Calculated properties

Calculations on the initial uptake of MoOCl4 with no inhibitor on Ru(101̄0) (clean) vs. a-SiO₂ (4.1 OH nm⁻²) (precursor partial pressure 10 Pa) with transition-state theory on optB88-vdW//r2SCAN+rVV10 (no better than guessing on published processes) (remark: r2SCAN+rVV10 missed its lab check on sticking probabilities; first steps on ideal surfaces, not a film's selectivity; one patch of a glass that a learned potential made; the slab has a lower form; this approach missed its lab check on selectivity; uptake on Ru(10-10) may be too high) yield a decadic logarithm of the uptake rate ratio r(Ru(101̄0))/r(SiO₂) at 250 °C of 1.1, a decadic logarithm of the uptake rate ratio r(Ru(101̄0))/r(SiO₂) at 400 °C of 1.9 and a decadic logarithm of the uptake rate ratio r(Ru(101̄0))/r(SiO₂) at 550 °C of 2.4.